DFT results

ordered In0.25Ga0.75S (R3m, no. 160), Zn_Ga (site 1 of 3), 1 out of 12 | HSE06+D3(BJ) (remark: doubtful: it includes the strain energy of another functional's geometry) | substitution energy E_sub: 1.20 eV
epsilon-InSe, Cd_In (site 2 of 2), 1 out of 16 | PET-OMat-S+D3(BJ) (machine-learned potential) | substitution energy E_sub: 0.53 eV
Cs2RbKCd4P4 (C2/m) | HSE06 hybrid DFT | computed band-gap energy: 0.95 eV
BaScCuSe3 (P21/m) | DFT (PBEsol) | cell volume per atom: 24.1 Å³ per atom
PtSbS (P213), neutral Pt vacancy, 24-atom cell, from the pure elements | TM (remark: doubtful: it includes the strain energy of another functional's geometry) | formation energy E_f: 0.68 eV
Cr2MoVO6 (R3, no. 146), Bi_Cr (site 2 of 2), 1 out of 8 | DFT (PBEsol) | substitution energy E_sub: 4.49 eV
Pb4Sn4Se3Te5 (Cm), neutral Se-on-Te antisite (site 1 of 4), 32-atom cell, from the pure elements | HSE06 hybrid DFT | formation energy E_f: -0.20 eV
Ti6CSb (R-3), Sn substituting for Sb, 1 in 4 | r2SCAN meta-GGA | density of states within about 0.4 eV of the Fermi energy: 0.730 states/eV per atom